Simulation summary

Compound	Space group	System	Method	Remark	Result
Ta₂NbCo₉	P4/mmm	-	DFT-PBE	-	density of states within about 0.4 eV of the Fermi level 1.075 states/eV per atom
Cu2CoSiS4	I-42m	+1.6% biaxial strain in the (001) plane, other dimensions held	optB88-vdW	-	density of states within about 0.4 eV of the Fermi level 0.383 states/eV per atom; largest spin moment on one atom 2.125 μB
Sn₄S₃Se₅	Cm	lattice parameters set to W₄S₃Se₅ values	DFT (LDA)	-	density of states within about 0.4 eV of the Fermi level 0.423 states/eV per atom
Pb₂RuNbO₆	I4/m	-	DFT (r2SCAN)	-	density of states within about 0.4 eV of the Fermi level 0.267 states/eV per atom; spin polarisation near the Fermi level -90.21 %; largest spin moment on one atom 0.827 μB
hcp nickel	-	antiferromagnetic order between adjacent (0001) planes	revTPSS	doubtful: the average over energy may be far from the value at the Fermi level itself, and can even change the other way	density of states within about 0.4 eV of the Fermi level 2.081 states/eV per atom
BaAu₄S₆	R3̄m	-	DFT-PBE	doubtful	density of states within about 0.4 eV of the Fermi level 0.552 states/eV per atom
vanadium dioxide (VO₂)	I4/m	-	DFT-PBEsol	-	density of states within about 0.4 eV of the Fermi level 0.474 states/eV per atom; spin polarisation near the Fermi level 83.95 %; largest spin moment on one atom 1.015 μB; energy relative to the Pnma structure 15.40 meV/atom
HfNb₃S₈	Cmmm	-	DFT-PBE	-	density of states within about 0.4 eV of the Fermi level 0.522 states/eV per atom
LaB₁₂Pb	P4/mmm	under biaxial strain of -1% in the (001) plane	DFT-PBEsol	-	density of states within about 0.4 eV of the Fermi level 0.091 states/eV per atom; energy relative to the unstrained cell 3.189 meV/atom; mean in-plane stress, positive in tension -4.887 GPa
Fe₃CoNi₈	P2/m	+1.5% uniaxial strain parallel to [001]	DFT-PBE	-	density of states within about 0.4 eV of the Fermi level 0.823 states/eV per atom; spin polarisation near the Fermi level -56.27 %; largest spin moment on one atom 2.900 μB; energy relative to the unstrained cell 1.570 meV/atom; uniaxial stress, positive in tension 3.029 GPa
MgZnPt₆O₈	Pm3̄	-	DFT (LDA)	doubtful	density of states within about 0.4 eV of the Fermi level 0.310 states/eV per atom
Fe₃P₂O₁₀	C2/m	+2% uniaxial strain parallel to [100]	BLYP	-	density of states within about 0.4 eV of the Fermi level 0.305 states/eV per atom; spin polarisation near the Fermi level -33.95 %; largest spin moment on one atom 3.838 μB
Mo₈N₅	P4̄m2	lattice parameters set to Ti₈N₅ values	AM05	-	density of states within about 0.4 eV of the Fermi level 0.591 states/eV per atom
orthorhombic tungsten ditelluride	-	shear strain of +2.25% between the [010] and [100] directions	PBE+D3(BJ)	-	density of states within about 0.4 eV of the Fermi level 0.290 states/eV per atom; energy relative to the unstrained cell 2.138 meV/atom; shear stress 1.225 GPa
ScCu₄Al₈	I4/mmm	-	rev-vdW-DF2	-	density of states within about 0.4 eV of the Fermi level 0.293 states/eV per atom
TaNbN2	Cm	-	DFT-PBE	-	density of states within about 0.4 eV of the Fermi level 0.128 states/eV per atom